{"formula": "TaAsBr", "sg": "R3m, rhombohedral", "xc": "PBE+D3(BJ)", "density of states N(E) averaged over approximately EF ± 0.2 eV [states/eV per atom]": 0.961, "mean magnitude of the group velocity on the Fermi surface [10⁵ m/s]": 2.091}